{"compound": "tetragonal Rh3CuAl2", "space_group": "#123", "system": "Al-site Sn, 1 in 8", "method": "DFT-r2SCAN", "density of states within about 0.4 eV of the Fermi energy [states/eV per atom]": 0.481}
{"compound": "hexagonal V4AuCuC2", "space_group": "#187", "system": "Cu-site Ni, 1 in 4", "method": "DFT-r2SCAN", "density of states within about 0.4 eV of the Fermi energy [states/eV per atom]": 0.644}
{"compound": "BaSr2Y3Ag3In3", "space_group": "Imm2", "method": "DFT-PBEsol", "V/N [A^3/atom]": 28}
{"compound": "monoclinic BaCaMg", "space_group": "#12", "system": "Ca-site Na, 1 in 12", "method": "r2SCAN+D3(BJ)+SOC", "density of states within about 0.4 eV of the Fermi energy [states/eV per atom]": 1.135}
{"compound": "HgAs2", "space_group": "P-3m1", "system": "(11-20) surface, 5.5 Å film", "method": "optB88-vdW", "theoretical band-gap energy [eV]": 0.0}
{"compound": "Ca2SnO4", "space_group": "Pbam", "system": "V substituting for Ca, 1 in 8", "method": "DFT-PBEsol", "ΔE_sub [eV]": 3.7}
{"compound": "CdGeTeO6", "space_group": "P312", "system": "F substituting for O, 1 in 18", "method": "SCAN+rVV10", "remark": "doubtful: it includes the strain energy of another functional's geometry", "ΔE_sub [eV]": 0.2}
{"compound": "cubic Cs2MnCl6 (110)", "space_group": "#225", "system": "3.6 Å film", "method": "DFT-HSE06", "largest local magnetic moment (spin contribution) [μ_B]": 3.256}
{"compound": "rhombohedral Sr3LaNi8", "space_group": "#160", "method": "SevenNet-0 (machine-learned potential)", "ΔEf [eV per atom]": -0.1}
{"compound": "trigonal Zn3S2Se", "space_group": "#157", "system": "Zn-site Sb (next to 4 S), 5.56% Sb", "method": "DFT-PBEsol", "total spin magnetic moment of the cell [μ_B]": 0.994, "largest local magnetic moment (spin contribution) [μ_B]": 0.259}
{"compound": "SrCa2Ga2", "space_group": "I4/mmm", "system": "(100) surface, 9.7 Å film", "method": "DFT-PBEsol", "E_surf [J/m^2]": 0.6}
{"compound": "orthorhombic Cu2ZnGeS2Te2", "space_group": "#42", "system": "Ge-site Bi, 1 in 4", "method": "HSEsol", "density of states within about 0.4 eV of the Fermi energy [states/eV per atom]": 0.209}
{"compound": "tetragonal TaTi2O6 (001)", "space_group": "#136", "system": "4.5 Å film", "method": "DFT-r2SCAN", "ionisation energy [eV]": 4.2}
{"compound": "Cd2Zn3S4Se", "space_group": "Imm2", "method": "DFT-PBEsol", "remark": "without LO-TO splitting", "ω_max(Γ) [cm^-1]": 312}
{"compound": "orthorhombic La2Rh2Ga (110)", "space_group": "#64", "system": "10.1 Å film", "method": "DFT-PBEsol", "vacuum work function [eV]": 3.2}
{"compound": "cubic TmPd2In", "space_group": "#225", "method": "DFT-PBEsol", "a-axis lattice constant [Å]": 6.669}
{"compound": "hexagonal BaZnGa (11-20)", "space_group": "#194", "system": "10.9 Å film", "method": "DFT-HSE06", "remark": "doubtful: it includes the strain energy of another functional's geometry", "E_surf [J/m^2]": 0.7}
{"compound": "trigonal CsTlTe (11-20)", "space_group": "#156", "system": "9.9 Å film", "method": "PET-MAD-S 1.6 (machine-learned potential)", "E_surf [J/m^2]": 0.2}
{"compound": "tetragonal ScPd4Au3 (100)", "space_group": "#139", "system": "4.1 Å film", "method": "DFT-PBEsol", "remark": "doubtful", "density of states within about 0.2 eV of the Fermi energy [states/eV per atom]": 0.404}
{"compound": "Sr2CN2F2", "space_group": "P-3m1", "method": "DFT-HSE06", "theoretical band-gap energy [eV]": 5.0}
{"compound": "tetragonal ScTi4Rh5 (101)", "space_group": "#123", "system": "11.7 Å film", "method": "HSE12s", "density of states within about 0.2 eV of the Fermi energy [states/eV per atom]": 0.357}
{"compound": "hexagonal FeAl6Ge2", "space_group": "#189", "method": "WC", "density of states within about 0.2 eV of the Fermi energy [states/eV per atom]": 0.303}
{"compound": "In6TeS2Se3", "space_group": "P3m1", "system": "P substituting for S (site 1 of 2), 25% P", "method": "r2SCAN+D3(BJ)", "theoretical HOMO-LUMO gap [eV]": 0.000}
{"compound": "tetragonal K2MgH4 (001)", "space_group": "#139", "system": "20.1 Å film", "method": "HSEsol", "CBM depth below vacuum [eV]": 0.7}
{"compound": "tetragonal La2Cu2Ga (101)", "space_group": "#127", "system": "7.0 Å film", "method": "DFT-HSE06", "density of states within about 0.2 eV of the Fermi energy [states/eV per atom]": 0.561}
{"compound": "monoclinic Cd3ZnSe2Te2", "space_group": "#6", "system": "Se-site Cl (next to 3 Cd and 1 Zn), 1 in 8", "method": "DFT-r2SCAN", "a-axis lattice constant [Å]": 7.278, "cell length b [Å]": 4.428, "lattice parameter c [Å]": 7.632, "average distance from the dopant site to its 4 nearest neighbors [Å]": 2.797, "relative change in volume per atom [%]": 1.540}
{"compound": "monoclinic TiMo2Al8", "space_group": "#8", "system": "Ti-site Mg, 1 in 5", "method": "DFT-r2SCAN", "a-axis lattice constant [Å]": 9.238, "cell length b [Å]": 3.698, "lattice parameter c [Å]": 10.05, "average distance from the dopant site to its 12 nearest neighbors [Å]": 2.889, "relative change in volume per atom [%]": 0.724}
{"compound": "rhombohedral TiMo2Si2C5", "space_group": "#160", "system": "Ti-site W, 1 in 4", "method": "DFT-r2SCAN", "a-axis lattice constant [Å]": 3.169, "lattice parameter c [Å]": 40.72, "average distance from the dopant site to its 4 nearest neighbors [Å]": 1.977, "relative change in volume per atom [%]": 0.034}
{"compound": "orthorhombic W4Mo4Cr (001)", "space_group": "#69", "system": "13.2 Å film", "method": "DFT-r2SCAN", "average nearest-neighbor distance [Å]": 2.635, "slab thickness between the outermost nuclei [Å]": 10.89, "minimum interatomic distance [Å]": 2.579}
{"compound": "Nb2CSTe", "space_group": "P3m1", "system": "Sb substituting for Te, 1 in 7", "method": "BEEF-vdW", "theoretical HOMO-LUMO gap [eV]": 0.000}
{"compound": "half-Heusler TiFeTe", "system": "neutral Te-on-Ti antisite defect, 48-atom cell, from the pure elements", "method": "MACE-MPA-0 (machine-learned potential)", "E_form [eV]": 2.1}
{"compound": "Sc3GaO", "system": "thin (110)-oriented layer, about 13 Å thick (on the ordered crystal's own axes), with Y for the outermost Sc", "method": "DFT-HSE06", "theoretical band-gap energy [eV]": 0.0}